Simulation summary

Crystal  Space group  System  Method  Ratio of coherences' conductivity κ_C to total lattice thermal conductivity at 300 K (Boltzmann equation, machine-learned force field) [%]  4ph share of the total scattering rate of heat-carrying phonons at 300 K (phonon BTE with an ML potential) [%]  Phonon MFP at 50% of cumulative κ_L at 300 K from the Boltzmann transport equation with an MLIP [nm]  κ_L along a at 300 K (MLIP, BTE) [W/m-K]  Lattice thermal conductivity κ_b at 300 K from BTE calculations with an ML potential [W/m-K]  c-axis κ_lat at 300 K from Boltzmann transport with a machine-learned force field [W/m-K]
BeAlSiO3N  P21/m  temperature: 300, grain: 20  Boltzmann equation in PET-MAD, on a structure that the potential relaxed and DFT didn't  0.00  3.0  101.0  53.14  123.44  57.04
PtGe2O5  Pnma  temperature: 300  Boltzmann equation in PET-MAD, on a structure that the potential relaxed and DFT didn't  4.70  27.7  12.7  1.59  10.88  3.37
Be2AlPN4  I-42m  temperature: 300  Boltzmann equation in PET-MAD, on a structure that the potential relaxed and DFT didn't  0.14  2.0  147.7  134.50  134.50  97.39
AlAsO4  Cmmm  temperature: 300, grain: 20  Boltzmann equation in PET-MAD, on a structure that the potential relaxed and DFT didn't  0.66  2.9  65.0  24.57  47.95  63.06
BaLa2B2C2N2  P21/c  temperature: 300  Boltzmann equation in PET-MAD, on a structure that the potential relaxed and DFT didn't  7.25  8.9  25.6  3.73  2.58  2.98
BaSc2Te4  Pnma  temperature: 300  Boltzmann equation in PET-MAD, on a structure that the potential relaxed and DFT didn't  10.55  7.7  21.5  1.53  3.11  1.66
Cs2MgCd2Te4  Ibam  temperature: 300  Boltzmann equation in PET-MAD, on a structure that the potential relaxed and DFT didn't  18.89  21.3  11.2  0.48  0.49  0.37
TlPb3Cu2GaSiO8  P-1  temperature: 300  Boltzmann equation in PET-MAD, on a structure that the potential relaxed and DFT didn't  43.95  20.3  7.2  0.57  0.53  0.40
Fe3GaAlSi3  P-1  temperature: 300  Boltzmann equation in PET-MAD, on a structure that the potential relaxed and DFT didn't  4.00  4.0  41.9  9.35  9.15  8.04
SrGaSnH  P3m1  temperature: 300  Boltzmann equation in PET-MAD, on a structure that the potential relaxed and DFT didn't  1.78  16.4  20.6  6.29  6.29  3.98
Cs3Mo2N5  R-3c  temperature: 300  Boltzmann equation in PET-MAD, on a structure that the potential relaxed and DFT didn't  50.98  16.9  1.6  0.62  0.62  1.21
IrP3  Im-3  temperature: 300  Boltzmann equation in PET-MAD, on a structure that the potential relaxed and DFT didn't  0.98  3.0  189.7  23.03  23.03  23.03
Li2BeSiS4  Pc  temperature: 300  Boltzmann equation in PET-MAD, on a structure that the potential relaxed and DFT didn't  1.36  8.9  112.8  12.37  11.51  11.63
GaAlO3  C2/m  temperature: 300  Boltzmann equation in PET-MAD, on a structure that the potential relaxed and DFT didn't  1.28  3.2  58.1  18.38  33.11  22.36
GaMoO3  C2/m  temperature: 300  Boltzmann equation in PET-OMat, on a structure that the potential relaxed and DFT didn't  0.47  4.3  130.2  23.77  47.26  27.75
Al3AsS3  Cm  temperature: 300  Boltzmann equation in PET-MAD, on a structure that the potential relaxed and DFT didn't  0.30  9.9  111.6  18.00  25.31  12.99
TlMg3PdV3O12  C2/c  temperature: 300  Boltzmann equation in PET-MAD, on a structure that the potential relaxed and DFT didn't  23.37  6.7  10.5  2.19  2.31  2.56
NiMnO3  R-3  temperature: 300  Boltzmann equation in PET-OMat, on a structure that the potential relaxed and DFT didn't  1.00  4.0  70.2  19.98  19.98  17.95
Sr2PrAs2Br  P-3m1  temperature: 300  Boltzmann equation in PET-OMat, on a structure that the potential relaxed and DFT didn't  7.46  24.1  8.7  1.74  1.74  0.55
LiInSn3O8  P63mc  temperature: 300  Boltzmann equation in PET-MAD, on a structure that the potential relaxed and DFT didn't  2.38  4.1  111.6  13.63  13.63  9.00
MgGeTeO6  P42nm  temperature: 300  Boltzmann equation in PET-MAD, on a structure that the potential relaxed and DFT didn't  1.32  2.6  89.9  22.23  22.23  27.66
Mg4CdZnAs4  I41cd  temperature: 300  Boltzmann equation in PET-MAD, on a structure that the potential relaxed and DFT didn't  35.39  6.1  39.2  0.90  0.90  0.76
NaZn2ScO4  R-3m  temperature: 300  Boltzmann equation in PET-MAD, on a structure that the potential relaxed and DFT didn't  2.21  6.8  23.5  17.02  17.02  3.72
K2MgV2O7  P-421m  temperature: 300  Boltzmann equation in PET-MAD, on a structure that the potential relaxed and DFT didn't  45.13  20.4  1.9  1.26  1.26  0.56
Cu2GaAlSe4  I-4  temperature: 300  Boltzmann equation in PET-MAD, on a structure that the potential relaxed and DFT didn't  2.06  19.9  175.3  5.16  5.16  5.68
LiMgAlF6  P-31c  temperature: 300  Boltzmann equation in PET-MAD, on a structure that the potential relaxed and DFT didn't  10.00  5.0  17.4  7.67  7.67  7.99
PtSiS  Pca21  temperature: 300  Boltzmann equation in PET-MAD, on a structure that the potential relaxed and DFT didn't  0.14  4.1  180.2  40.55  27.38  41.68
CsZn2SnP3  Ama2  temperature: 300  Boltzmann equation in PET-MAD, on a structure that the potential relaxed and DFT didn't  2.40  22.3  117.9  5.93  5.82  5.59
Rb2WO3(TeO3)  P213  temperature: 300  Boltzmann equation in PET-MAD, on a structure that the potential relaxed and DFT didn't  33.30  6.9  13.9  1.16  1.16  1.16
Ca2Zr2B2TeO12  C2  temperature: 300  Boltzmann equation in PET-MAD, on a structure that the potential relaxed and DFT didn't  9.42  3.6  29.6  5.76  3.70  4.18
La2O3  P-3m1  temperature: 300  Boltzmann equation in PET-MAD, on a structure that the potential relaxed and DFT didn't  8.90  14.9  6.3  3.47  3.47  2.95
Al3SbTe3  Pm  temperature: 300  Boltzmann equation in PET-MAD, on a structure that the potential relaxed and DFT didn't  0.00  13.0  42.7  4.50  9.72  5.44